DFT results

* In4PAs3 (R3m), neutral missing In atom (v(In)) (site 3 of 4), 32-atom cell: r2SCAN meta-GGA average outward relaxation of the first-neighbor shell around the defect -0.133 Å, maximum displacement of a host atom from its unrelaxed position 0.370 Å
* PtPdTe2Se2 (Pm), neutral missing Te atom (v(Te)) (next to 1 Pd and 2 Pt), 24-atom cell: DFT (PBEsol) average outward relaxation of the first-neighbor shell around the defect 0.003 Å, maximum displacement of a host atom from its unrelaxed position 0.152 Å
* Sn2GeSiO8 (C2/m), neutral O vacancy (next to 1 Ge, 1 Si and 1 Sn), 36-atom cell: DFT (PBE) average outward relaxation of the first-neighbor shell around the defect -0.112 Å, maximum displacement of a host atom from its unrelaxed position 0.823 Å
* SrTiSi2 (Pmc21), neutral missing Sr atom (v(Sr)), 32-atom cell: DFT (PBEsol) average outward relaxation of the first-neighbor shell around the defect -0.088 Å, maximum displacement of a host atom from its unrelaxed position 0.409 Å